Simulation summary

Compound & Case & Functional & Remark & Result \\
\hline
wurtzite aluminum nitride & V_N center, spin magnetic moments of 0 and 1 μB in charge states +3 and +2, respectively & hybrid DFT (HSE06) & such values missed their lab check & emission bandwidth at 0 K for electron capture by a center of charge +3 0.58 eV \\
gaseous OH & name: hydroxyl radical & binary-encounter-Bethe (BEB) theory on Hartree-Fock orbitals with an ωB97M-V threshold & not checked against measurements & total electron impact ionisation cross-section at 200 eV 1.61 Å²; total electron impact ionisation cross-section at 500 eV 1.03 Å²; total electron impact ionisation cross-section at 1000 eV 0.643 Å² \\
gas-phase dissociative ionization e⁻ + TiCl3(OEt) → TiCl3 + OEt⁺ (rearranged) + 2 e⁻ & - & r2SCAN-D4//ωB97X-D3(BJ) & not checked against measurements & thermochemical reaction threshold ΔE(0 K) 10.61 eV \\
the gas-phase reaction ZrH(OMe)3 → Zr(OMe)3 + H & - & ωB97M(2)//PBE0-D3(BJ) & not checked against measurements & enthalpy of bond dissociation at 298 K 309.0 kJ/mol \\
native oxide of Co metal (wurtzite CoO(0001) model, 5.7 bridging OH groups per nm²) & reaction MoCl5 → MoCl4* + Cl* at a full inhibitor layer of acetic acid (bound by AcOH + OH* → C2H3O2* + H2O; 5.7 per nm²), 1.40 nm² supercell & r2SCAN+rVV10 & not checked against measurements; a higher saddle may lie on the way; from a constrained structure, not a true saddle; its electronic state is in doubt; the constraint may raise the top & TS energy relative to separated reactants 1.45 eV; change in transition-state energy due to the inhibitor (inhibited − uninhibited, most favorable site on each) 5.54 eV \\
gaseous ZnMe(CH2tBu) & name: methyl(neopentyl)zinc & binary-encounter-Bethe (BEB) theory on Hartree-Fock orbitals with an ωB97M-V threshold & not checked against measurements & total electron impact ionisation cross-section at 10 eV 0.194 Å²; total electron impact ionisation cross-section at 12 eV 0.603 Å²; total electron impact ionisation cross-section at 15 eV 2.27 Å²; total electron impact ionisation cross-section at 20 eV 6.48 Å²; total electron impact ionisation cross-section at 30 eV 12.7 Å²; total electron impact ionisation cross-section at 50 eV 18.0 Å² \\
monoclinic hafnium oxide & Mo_i center, spin magnetic moments of 1 and 0 μB in charge states -1 and -2, respectively & HISS & this method missed its lab check & (−2/−1) charge transition level above the VBM 6.15 eV; (−2/−1) charge transition level below the CBM 0.43 eV \\
dissociative ionization of gaseous CoH(CO)3 by electron impact to give CoH(CO)2 + CO⁺ + 2 e⁻ & - & PBE0-D3(BJ)//ωB97X-D3(BJ) & not checked against measurements; the double hybrid and the other functionals disagree & thermochemical reaction threshold ΔE(0 K) 15.39 eV \\